Na₂Pt₂B (space group Pbam); r2SCAN; density 9.33 g/cm³; energy above competing phases -85 meV/atom; cohesive energy 4.37 eV/atom; states at Fermi level 0.15 per eV per atom
Li₄MnZr₂Br₁₂ (space group Cmmm); r2SCAN+rVV10; density 4.23 g/cm³; energy above competing phases 4 meV/atom; cohesive energy 3.68 eV/atom
RbSn₂Sb₂ (space group R3̄m); r2SCAN+rVV10; density 5.46 g/cm³; energy above competing phases 34 meV/atom; cohesive energy 2.93 eV/atom; states at Fermi level 0.44 per eV per atom
anti-NiAs-type niobium nitride; r2SCAN; density 8.33 g/cm³; energy above competing phases 21 meV/atom; cohesive energy 6.92 eV/atom; states at Fermi level 0.17 per eV per atom; vs experiment: NbN (NaCl type, Fm-3m): cohesive energy 7.405 eV per atom; NbN (hexagonal): density 8.4 g/cm³
thallium triiodide (TlI₃) (space group C2/m); r2SCAN+rVV10; density 5.82 g/cm³; cohesive energy 2.02 eV/atom
Ti₂V₃Ga₃ (space group I4/m); r2SCAN; magnetic moment 0.0 μB per atom
Tl₂GeCl₄ (space group Aea2); r2SCAN+rVV10; change of the mean refractive index with pressure 68.90 10⁻³ per GPa; largest stress-optic coefficient 79.43 per TPa; largest acousto-optic figure of merit for longitudinal sound 173.8 10⁻¹⁵ s³/kg; largest Brillouin figure n⁷p²/ρv 2007.2 10⁻⁹ m² s/kg
Na₂CoScO₄ (space group P2/m); r2SCAN+rVV10; formation energy -2.3 eV per atom
lithium aluminum disulfide (LiAlS₂) (space group Pmc2₁); r2SCAN; volume 20 Å³ per atom
MgMn₂H (space group I4̄m2); r2SCAN, from the Fermi surface; mean plasma frequency 4.73 eV
MgBe2Br6 (space group Pmm2); r2SCAN+rVV10 (remark: without LO-TO splitting); highest zone-center phonon 554 cm⁻¹
Ba₄PtGa₂ (space group P3̄m1); r2SCAN; formation energy -0.6 eV per atom